LDA gives Bi₃AsSe₃ (010) (space group P2₁/m) (6.3 Å thick) an E_vac − E_VBM of 4.73 eV.
r2SCAN gives Cuᵢ⁰ in In₃Ga₅P₂As₆ (space group P1) (32-atom simulation cell) a computed largest Eg near the Fermi energy of 0.389 eV and a computed energy of the lowest unoccupied state relative to the highest occupied state of 0.000 eV.